Calculated properties

Crystal  Symmetry  Functional  Remark  Result
MgNb2O4  Cc  r²SCAN  -  energy above competing phases 19 meV/atom
LaAcO2S  P3m1  r2SCAN+rVV10  -  energy above competing phases 10 meV/atom
tetragonal NaTaPd6  P4/mmm, No. 123  r²SCAN  -  energy above competing phases -6 meV/atom; states at Fermi level 0.60 per eV per atom
PbTe23S12O84  P1  r2SCAN+rVV10  -  energy above competing phases 28 meV/atom
NiTi11O24  Cmmm  r2SCAN+U  -  energy above competing phases 43 meV/atom
La3YIr2  R-3m  r²SCAN  with spin-orbit coupling  energy above competing phases 45 meV/atom
cubic Cs2NaLaH6  Fm-3m, No. 225  HSE  -  energy above competing phases 130 meV/atom
AgAl3AsPS2  Pmc21  r²SCAN  -  energy above competing phases 29 meV/atom
orthorhombic CdIn3GeN5  C222_1, No. 20  r²SCAN  -  energy above competing phases 35 meV/atom; cohesive energy 3.68 eV/atom
cubic Ta3RhGe2C  Fd-3m, No. 227  r²SCAN  -  energy above competing phases 13 meV/atom; states at Fermi level 0.41 per eV per atom
tetragonal MnRuGa2  I4/mmm, No. 139  r²SCAN  -  energy above competing phases 41 meV/atom; states at Fermi level 0.28 per eV per atom
orthorhombic Rb2LiCuMg2Te4  C222, No. 21  r2SCAN+rVV10  -  energy above competing phases 10 meV/atom
cubic CsCuTe  P2_13, No. 198  r2SCAN+rVV10  -  energy above competing phases 79 meV/atom
hexagonal Hf4GaSn2N2  P-6m2, No. 187  r²SCAN  -  energy above competing phases 108 meV/atom; states at Fermi level 0.36 per eV per atom
hexagonal La2Be30Si3  P-6, No. 174  r²SCAN  -  energy above competing phases 44 meV/atom; states at Fermi level 0.12 per eV per atom
triclinic Zn2Sn3Ta2O13  P-1, No. 2  r²SCAN  -  energy above competing phases 42 meV/atom; cohesive energy 5.50 eV/atom